rVV10 run on Hf2STe3 (C2/m), sheet, 1 layer finished: average DOS within approximately ±0.2 eV of the Fermi level = 0.208 states/eV per atom
r²SCAN run on TiAuZn2 (Fm-3m), (110) surface, 6.6 Å film finished: average DOS within approximately ±0.2 eV of the Fermi level = 0.695 states/eV per atom
GGA-PBEsol run on orthorhombic GeSbY₂ (Cmcm, #63) finished: average DOS within approximately ±0.2 eV of the Fermi level = 0.351 states/eV per atom, Voigt–Reuss–Hill shear modulus = 41.03 GPa, polycrystalline Young's modulus (Hill) = 103.1 GPa, Poisson's ratio from the Hill-averaged bulk and shear moduli = 0.256, longitudinal wave speed cL in a polycrystal = 4.534 km s⁻¹, isotropic aggregate VS = 2.595 km s⁻¹
GGA-PBEsol run on WSi2C3 (I-4m2), (100) surface, 9.3 Å film finished: average DOS within approximately ±0.2 eV of the Fermi level = 0.314 states/eV per atom
HISS run on LaPt2SnP (P4/nmm), (110) surface, 6.7 Å film (remark: doubtful) finished: average DOS within approximately ±0.2 eV of the Fermi level = 0.329 states/eV per atom
LDA run on hexagonal BaGeNi₂ (P6₃/mmc, #194), (10-10)-oriented surface, d_slab = 10.7 Å (remark: doubtful) finished: average DOS within approximately ±0.2 eV of the Fermi level = 0.782 states/eV per atom
r²SCAN+SOC run on tetragonal AuSnSrZn₂ (I4mm, #107), (100)-oriented surface, d_slab = 6.7 Å finished: average DOS within approximately ±0.2 eV of the Fermi level = 0.515 states/eV per atom
rev-vdW-DF2 run on MnFe2Al3 (P4/mmm), (101) surface, 10.8 Å film finished: average DOS within approximately ±0.2 eV of the Fermi level = 0.742 states/eV per atom, spin polarization P close to the Fermi level = -6.09 %, max. atomic spin moment ms = 2.474 μ_B
N12 run on cubic RhSbY (F-43m, #216) finished: average DOS within approximately ±0.2 eV of the Fermi level = 1.036 states/eV per atom, average Fermi velocity = 3.274 10⁵ m/s, Voigt–Reuss–Hill shear modulus = 43.19 GPa, polycrystalline Young's modulus (Hill) = 114.2 GPa, elastic stiffness c11 = 181.2 GPa, elastic stiffness c12 = 69.47 GPa
HSEsol run on BaRh2Zn (R-3m), (11-20) surface, 6.6 Å film finished: average DOS within approximately ±0.2 eV of the Fermi level = 0.322 states/eV per atom
HSE run on Co₃GaMg₂, slab model of the (10-10) surface, about 8 Å thick, orientation given in the ordered crystal's axes, with ruthenium in place of the outermost cobalt finished: average DOS within approximately ±0.2 eV of the Fermi level = 0.259 states/eV per atom, spin polarization P close to the Fermi level = 34.09 %, max. atomic spin moment ms = 1.983 μ_B
MGGAC run on La2Ir (P-3m1), (10-10) surface, 10.9 Å film finished: average DOS within approximately ±0.2 eV of the Fermi level = 0.986 states/eV per atom
WC run on TaRhNiCu (I-4m2) finished: average DOS within approximately ±0.2 eV of the Fermi level = 0.454 states/eV per atom, average Fermi velocity = 4.658 10⁵ m/s
GGA-PBEsol run on rhombohedral As₂HfMg (R-3m, #166), (11-20)-oriented surface, d_slab = 5.7 Å finished: average DOS within approximately ±0.2 eV of the Fermi level = 0.518 states/eV per atom
r²SCAN+SOC run on Mg3Ir2RhIn3 (P-62m) finished: average DOS within approximately ±0.2 eV of the Fermi level = 0.384 states/eV per atom
HSE run on La₃NiPt₂Sn₃, slab model of the (10-10) surface, ~13 Å thick, indexed on the ordered crystal's axes finished: average DOS within approximately ±0.2 eV of the Fermi level = 0.392 states/eV per atom